Re (P63/mmc), free-standing 0.63 nm thick (10-11) film, 6 atomic layers, both faces Re-terminated and cut 0.35 Å above the next layer | PBEsol on rescaled r²SCAN geometries (remark: not checked against measurements) | excess energy over the bulk crystal (0 K): 1.084 eV/atom | excess energy per nominal surface area (0 K): 3.76 J/m²
cubic trimolybdenum silicide (No. 223), substrate-free layer, 0.18 nm thick, parallel to the (100) plane, 1 atomic layer, both faces Mo/Si-terminated | PBEsol on rescaled r²SCAN geometries (remark: not checked against measurements; partly reconstructed from the ideal cut) | excess energy over the bulk crystal (0 K, surplus atoms referred to diamond Si): 2.824 eV/atom | excess energy per nominal surface area (0 K, surplus atoms referred to diamond Si): 2.87 J/m²